r2SCAN predicts that Nb₅Se₃S (#8) has a mean distance from the Nb site to its first shell of neighbours of 2.738 Å.
r2SCAN predicts that Nb₅Ag₃ (#12) (remark: doubtful: the result may have an error that comes from the set-up or the analysis) has a mean distance from the Nb site to its first shell of neighbours of 3.010 Å.